Simulation summary

Calculations on the gas-phase silylation Ga(CH3)3 + Si2H6 → Ga(SiH3)(CH3)2 + SiH3CH3 with PBE0-D3(BJ)//ωB97X-D3(BJ) (remark: not checked against measurements) yield a ΔH‡(298 K) relative to separated reactants on the singlet surface of 119.9 kJ/mol.
With r2SCAN ΔSCF on r2SCAN+rVV10 geometries, we obtain for a surface O atom (bonded to 3 Hf, and to Al of the adsorbate; 2.9 Å below the adsorbate-free surface's top heavy atom) beside intact adsorbed AlMe2(OiPr) on amorphous HfO2 bearing 6.7 OH groups per square nanometer (adsorbate coverage of 0.84 per nm²) (remark: its lab check passed, but had no case like this; one small patch, and a learned potential made the glass) a BE(O 1s) relative to E_vac of the surface prior to adsorption (single-line experimental calibration) of 535.22 eV, an E_B(O 1s) − E_B(substrate O 1s) of 0.87 eV, an O 1s initial-state shift vs. the substrate line of 0.62 eV and a final-state (screening) contribution to the O 1s binding energy shift from the substrate line of 0.25 eV.
With harmonic transition-state theory on RPBE//rev-vdW-DF2, we obtain for the reaction TiBr2* → TiBr* + Br* on Al-terminated γ-TiAl(110) a log10 of the backward rate constant in site⁻¹ s⁻¹ at 300 °C and unit coverages of 11.4.
Calculations on near-interfacial O_i defect in an a-HfO2/a-InGaZn4O7 stack (site in a-HfO2 at 1.2 Å from interface no. 1, bound to 2 O in the +2 state and to 2 Hf plus 1 Zn in the -2 state) with HSE (remark: one site in one model; this method missed its lab check) yield an isotropic hyperfine coupling constant A_iso of the 17O nucleus with the most spin density, charge state +1 of -57.7 MHz.
Calculations on Pca2₁ ZrO2 with 6.25% Ce on the cation sites (Zr30Ce2O64 SQS (one configuration), (111) film, in-plane strain -2% biaxial, single domain, long axis labelled 1, polarization axis labelled 3 with its sense taken from the fluorite parent) with r2SCAN+rVV10 (remark: not checked against measurements) yield an elastic tensor component C44 of 87 GPa, an elastic tensor component C55 of 92 GPa and an elastic tensor component C66 of 127 GPa.
Calculations on a shorted metal-ferroelectric-metal structure of Pca2_1 Hf0.5Zr0.5O2(111) with Ru(0001) as top and bottom electrodes (6 cation planes thick, ordered alloy, hcp Ru strained to fit the film, abrupt single-domain model, polarization counted from cubic fluorite, polarized from bottom to top, with one added H atom just under cation plane 2 from the bottom (by its place in the cubic fluorite), one per 45 Å², neutral cell) with PBEsol on r2SCAN+rVV10 geometries (remark: not checked against measurements) yield a formation energy of the added H (relative to H2 at 0 K, uncorrected) of 0.35 eV.
Calculations on the gas-phase reaction Zr(CF3)Cl3 → ZrCl3 + CF3 with PBE0-D3(BJ) (remark: not checked against measurements) yield a bond strength as the dissociation enthalpy at T = 298 K of 255.3 kJ/mol and a ΔS of reaction at T = 298 K and p = 1 bar of 168 J/(mol K).
Calculations on interstitial H in non-crystalline In-Ga oxide of metal ratio In:Ga = 2:1 (charge state +1, OH group bound to Ga (1.91 Å) and In (2.31 Å) through O, H···O distance to the next O 2.26 Å) with r²SCAN (remark: a learned potential made the glass; this method's wavenumbers just missed their lab check) yield a harmonic ν(O-H) of 3623 cm^-1, an O-H bond length of 0.973 Å and a Bader charge on H of 0.60 e.